Simulation summary

r2SCAN+rVV10 run on (010) surface of antipolar orthorhombic (Pbca) HfO2, long axis a, with water at a chemical potential of -1.5 eV from a free molecule's energy at 0 K, lowest termination found (remark: this method missed its lab check) finished: surface energy = 1.55 J/m²
r2SCAN+rVV10 run on (101) surface of tetragonal (P42/nmc) ZrO2, indexed on the primitive cell, bare, lowest termination found (remark: not checked against measurements) finished: surface energy = 1.46 J/m²
r2SCAN+rVV10 run on (111) surface of non-polar orthorhombic (Pbcn) Hf0.5Zr0.5O2, with water at a chemical potential of -1.0 eV from a free molecule's energy at 0 K, lowest termination found (remark: this method missed its lab check) finished: surface energy = 1.01 J/m²
r2SCAN+rVV10 run on (100) surface of rutile (P42/mnm) TiO2, bare, lowest termination found (remark: not checked against measurements) finished: surface energy = 1.17 J/m²
r2SCAN+rVV10 run on (001) surface of θ (C2/m) Al2O3, with water at a chemical potential of -1.0 eV from a free molecule's energy at 0 K, lowest termination found (remark: this method missed its lab check) finished: surface energy = 0.77 J/m²
r2SCAN+rVV10 run on (100) surface of cubic (fluorite, Fm-3m) CeO2, bare, lowest termination found (remark: not checked against measurements) finished: surface energy = 1.93 J/m²